Calculated properties

At the r2SCAN level, Bᵢ in titanium nitride (Ti₂N) in P4₂/mnm (most stable position, B coordination: 6 Ti + 2 N) (remark: rough, from a coarse k-mesh) shows a defect relaxation volume of 5.3 Å³.
According to r2SCAN, Sc on Al's site next to a vacancy of N in wurtzite AlN in P63mc (in its lowest form at each charge) (remark: not checked against measurements) has a V_rel (q = 0) of 4.7 Å³, a rate of change of formation energy with (001) in-plane biaxial tensile strain at charge 0 of -172 meV/%, a dE_f/dε for uniaxial stress ∥ [100] (ε > 0 in tension, q = 0, min. over orientations) of -99 meV/% and a strain sensitivity of the defect formation energy under [100] uniaxial tensile stress, signed maximum over orientations (q = 0) of -43 meV/%.
At the HSE06 level, the Fe_Ga–Ge_Ga complex in β-Ga₂O₃ (most stable configuration of each charge state) (remark: not checked against measurements) shows a V_rel (q = 0) of 3.8 Å³.
At the DD-r2SCAN level, S_O in alpha-Al₂O₃ (most stable configuration of each charge state) (remark: not checked against measurements) shows a V_rel (q = 0) of 13.6 Å³, a rate of change of formation energy with (001) in-plane biaxial tensile strain at charge 0 of -372 meV/%, a dE_f/dε for uniaxial stress ∥ [100] (ε > 0 in tension, q = 0, min. over orientations) of -132 meV/% and a strain sensitivity of the defect formation energy under [100] uniaxial tensile stress, signed maximum over orientations (q = 0) of -130 meV/%.
At the r2SCAN level, S trapped at a vacancy of Al in Ni3Al in Pm-3m (S next to 12 Ni) (remark: run without spin, though r2SCAN would give the crystal moments; rough, from a coarse k-mesh) shows a defect relaxation volume of 0.8 Å³.
At the DD-r2SCAN level, the La_Hf–V_O complex in monoclinic HfO₂ in P2₁/c (most stable configuration of each charge state) (remark: not checked against measurements) shows a relaxation volume at charge +1, Fermi level at the top of the valence band of 7.1 Å³, an Ω_rel for q = +1 with E_F at the conduction-band minimum of 8.3 Å³, a strain derivative of the defect formation energy, dE_f/dε, for biaxial tension in the (001) plane, q = +1, E_F at the VBM of -137 meV/% and a linear coefficient of E_f(ε) for uniaxial stress in the [100] direction, ε > 0 in tension, charge state +1, ε_F at the VBM of 4 meV/%.
According to HSE06, the Y_La–Hᵢ complex in A-type La₂O₃ (most stable configuration of each charge state) (remark: not checked against measurements) has a relaxation volume at charge +1, Fermi level at the top of the valence band of -0.7 Å³, an Ω_rel for q = +1 with E_F at the conduction-band minimum of 0.1 Å³, a strain derivative of the defect formation energy, dE_f/dε, for biaxial tension in the (001) plane, q = +1, E_F at the VBM of 2 meV/%, a strain derivative of the defect formation energy for uniaxial stress along [100] (tensile strain positive), charge state +1, E_F at the VBM, minimum over defect orientations of -31 meV/% and an upper limit over orientations of the formation energy vs. tensile strain slope, uniaxial stress along [100], charge +1, Fermi energy at the valence band edge of 24 meV/%.
At the r2SCAN level, As on C's site next to Be on C's site in C in Fd-3m (in its lowest form at each charge) shows a relaxation volume at charge +1, Fermi level at the top of the valence band of 11.3 Å³, an Ω_rel for q = +1 with E_F at the conduction-band minimum of 12.1 Å³, a strain derivative of the defect formation energy, dE_f/dε, for biaxial tension in the (001) plane, q = +1, E_F at the VBM of -568 meV/%, a strain derivative of the defect formation energy for uniaxial stress along [110] (tensile strain positive), charge state +1, E_F at the VBM, minimum over defect orientations of -405 meV/% and an upper limit over orientations of the formation energy vs. tensile strain slope, uniaxial stress along [110], charge +1, Fermi energy at the valence band edge of -156 meV/%.
According to r2SCAN, Al on Hf's site next to W on Hf's site in HfZrO4 in Pc (an ordered alloy, in its lowest form at each charge) (remark: not checked against measurements) has a relaxation volume at charge +1, Fermi level at the top of the valence band of -7.3 Å³, an Ω_rel for q = +1 with E_F at the conduction-band minimum of -5.2 Å³, a strain derivative of the defect formation energy, dE_f/dε, for biaxial tension in the (001) plane, q = +1, E_F at the VBM of 86 meV/% and a linear coefficient of E_f(ε) for uniaxial stress in the [100] direction, ε > 0 in tension, charge state +1, ε_F at the VBM of -45 meV/%.
According to HSE06, the C_O–V_O complex in hexagonal GeO₂ (lowest-energy structure on the migration pathway) (remark: a rival form or path lies close; not checked against measurements) has a relaxation volume at charge -2, Fermi level at the top of the valence band of -13.0 Å³ and an Ω_rel for q = -2 with E_F at the conduction-band minimum of -31.0 Å³.
At the HSE06 level, Re_Ga in gallium arsenide (GaAs) (most stable configuration of each charge state) shows a V_rel (q = 0) of -1.2 Å³, a rate of change of formation energy with (001) in-plane biaxial tensile strain at charge 0 of 6 meV/% and a strain derivative of the defect formation energy under uniaxial tension along [110], charge state 0 of 3 meV/%.
At the r2SCAN level, the Bi_Si–Clᵢ complex in Si (most stable configuration of each charge state) shows a V_rel (q = 0) of 33.2 Å³, a lower bound over defect orientations of the formation energy change per unit tensile biaxial strain in the (001) plane, defect charge 0 of -266 meV/%, a (dE_f/dε_∥)_max over orientations, (001) biaxial strain, tension positive, q = 0 of -233 meV/%, a dE_f/dε for uniaxial stress ∥ [110] (ε > 0 in tension, q = 0, min. over orientations) of -174 meV/% and a strain sensitivity of the defect formation energy under [110] uniaxial tensile stress, signed maximum over orientations (q = 0) of -66 meV/%.
At the DD-r2SCAN level, Ta on Zr's site next to a vacancy of O in monoclinic ZrO2 in P21/c (in its lowest form at each charge) (remark: not checked against measurements) shows a relaxation volume at charge +1, Fermi level at the top of the valence band of -6.0 Å³, an Ω_rel for q = +1 with E_F at the conduction-band minimum of -5.7 Å³, a strain derivative of the defect formation energy, dE_f/dε, for biaxial tension in the (001) plane, q = +1, E_F at the VBM of 94 meV/% and a linear coefficient of E_f(ε) for uniaxial stress in the [100] direction, ε > 0 in tension, charge state +1, ε_F at the VBM of 58 meV/%.
At the r2SCAN level, the Sn_Ga–Hᵢ complex in gallium nitride (GaN) (most stable configuration of each charge state) (remark: the pair may not be bound; not checked against measurements) shows a relaxation volume at charge +2, Fermi level at the top of the valence band of 12.0 Å³, an Ω_rel for q = +2 with E_F at the conduction-band minimum of 23.4 Å³, a strain derivative of the defect formation energy, dE_f/dε, for biaxial tension in the (001) plane, q = +2, E_F at the VBM of -273 meV/%, a strain derivative of the defect formation energy for uniaxial stress along [100] (tensile strain positive), charge state +2, E_F at the VBM, minimum over defect orientations of -123 meV/% and an upper limit over orientations of the formation energy vs. tensile strain slope, uniaxial stress along [100], charge +2, Fermi energy at the valence band edge of -72 meV/%.
According to r2SCAN, the N_O–V_Al complex in rhombohedral LaAlO₃ in R3̄c (most stable configuration of each charge state) (remark: rough, as the host's stress is far from linear; not checked against measurements) has a relaxation volume at charge +1, Fermi level at the top of the valence band of 5.5 Å³ and an Ω_rel for q = +1 with E_F at the conduction-band minimum of 4.5 Å³.
According to DD-r2SCAN, the Cl_O–V_O complex in zircon-type HfSiO₄ (lowest-energy structure on the migration pathway) (remark: not checked against measurements) has a relaxation volume at charge +1, Fermi level at the top of the valence band of 5.7 Å³ and an Ω_rel for q = +1 with E_F at the conduction-band minimum of 9.6 Å³.